First-principles data

HSE06-D3(BJ)//r2SCAN+rVV10 run on OH-covered a-SiO2 with 4.1 OH nm⁻², reaction O-H* + O-AlCl2* → (O)2AlCl* + HCl (later ligand exchange; following O-H* + AlCl3 → O-AlCl2* + HCl; the grafted Al is bonded to one O and one OH of the surface), 1.45 nm² surface cell (remark: r2SCAN+rVV10 missed its lab check on barriers; one patch of a glass that a learned potential made; other bonds change too) finished: reverse barrier from the adsorbed products = 0.38 eV, overall energy barrier including desorption (largest rise from any state to a later one) = 1.88 eV